wurtzite AlN, Hf_Al-Hf_Al complex, charge -1, spin 1/2, about Cs symmetry, nucleus: Al with 4 N at 1.83 to 1.91 Å, 3.01 Å from the atom with the most spin by PBEsol on HSE06 geometries -> aluminum-27 nuclear quadrupole coupling eQV_zz/h -2.64 MHz, net unpaired spin inside the atomic Voronoi polyhedron 0.036 electrons